| compound | space group | case | method | remark | boron-11 hyperfine tensor eigenvalue closest to zero [MHz] | intermediate-magnitude principal value of the ¹¹B hyperfine tensor [MHz] | principal ¹¹B hyperfine coupling constant with the largest absolute value [MHz] | core polarisation term of the ¹¹B isotropic HFCC [MHz] |
|---|---|---|---|---|---|---|---|---|
| BN | F-43m | Zn on B's site, charge 0, spin 1/2, about C3v symmetry, nucleus: B with 4 N at 1.53 to 1.57 Å, 1.53 Å from the atom with the most spin, mean of 3 alike | hybrid DFT (HSE06) | in a test radical the isotropic part was over 25% off the all-electron value | -12.8 | -16.5 | -18.4 | 1.18 |